First-principles data

| Formula | Space group | Case | Method | Remark | Result |
|---|---|---|---|---|---|
| an isolated pair of neutral Zr and Bi atoms | - | lowest electronic state found, spin-unrestricted | scalar-relativistic LDA | unlike r2SCAN's | N_α − N_β at R = 0.4 Å 1; N_α − N_β at R = 1.8 Å 1; N_α − N_β at R = 2 Å 1 |
| a-HfO2 (6.7 OH/nm²) | - | reaction OH* + AcOH → OAc* + H2O (AcOH = acetic acid), 1.19 nm² cell | rev-vdW-DF2//r2SCAN+rVV10 | r2SCAN+rVV10 missed its lab check on barriers; one patch of a glass that a learned potential made | ΔE‡ (from the adsorbed state) 0.20 eV; E_TS relative to the separated reactants -0.94 eV |
| Pca2₁ Hf0.5Zr0.5O2 with 6.25% Si on the cation sites | - | stress-free, one quasi-random Hf15Zr15Si2O64 cell | PBEsol | not checked against measurements; uncertain, as one strain is very soft | arithmetic mean of the Voigt and Reuss bulk moduli 179 GPa; shear modulus (Voigt–Reuss–Hill average) 72 GPa |
| SrPdIn2 | Cmcm, #63 | r2SCAN structure, axes a < c < b | LAK | - | G/A (ballistic) across (001) 0.464 ×10¹⁵ S/m²; G/A (ballistic) across (100) 0.383 ×10¹⁵ S/m²; G/A (ballistic) across (010) 0.331 ×10¹⁵ S/m²; G/A (ballistic) across (110) 0.378 ×10¹⁵ S/m²; G/A (ballistic) across (101) 0.409 ×10¹⁵ S/m²; G/A (ballistic) across (011) 0.442 ×10¹⁵ S/m² |
| aqueous reaction GeH3-OH + H3PO4 (Ge-O bond cleavage) | - | 3 further explicit waters, etchant at 1 mol/L, an alternative to the lowest path found, associative path | PBE0-D3(BJ)/SMD//B3LYP-D4 | this method missed its lab check; rough, as a constrained structure stands in for a saddle; a structure keeps a stray imaginary mode | effective activation Gibbs energy at 25 °C (maximum rise above the lowest preceding minimum, reactants included) 48.9 kJ mol⁻¹ |
| O2 on α-cristobalite SiO2(101) with 2.4 trimethylsiloxy and 2.4 OH groups per nm² | - | coverage 0.61 per nm², intact | rev-vdW-DF2//r2SCAN+rVV10 | not checked against measurements; one of several forms of this termination; at best metastable, as a reacted form is lower in r2SCAN+rVV10 | E_slab+ads − E_slab − E_ads,free -0.17 eV |
| isolated neutral Nb–Re diatomic system | - | lowest electronic state found, relative to the separate atoms | scalar-relativistic ωB97M-V | not checked against measurements; lacks spin-orbit coupling, which matters here | interatomic potential at 1.1 Å 129.6 eV; interatomic potential at 1.2 Å 76.15 eV; interatomic potential at 1.3 Å 43.36 eV; interatomic potential at 1.4 Å 23.24 eV; interatomic potential at 1.5 Å 11.09 eV; interatomic potential at 1.6 Å 4.009 eV |
| Si(100)-(2×1):OH,H (one pair per dimer, OH confined to one side of the dimer row) | - | reaction OH* + aniline → NHPh* + H2O, 1.18 nm² cell, gas at 10 Pa | transition-state theory on optB88-vdW//r2SCAN+rVV10 | not checked against measurements; with estimated vibrations | activation energy from the local Arrhenius slope for gaseous product desorption at 250 °C 0.60 eV; lg(k_des/s⁻¹) for gaseous product desorption, T = 250 °C 10.9 |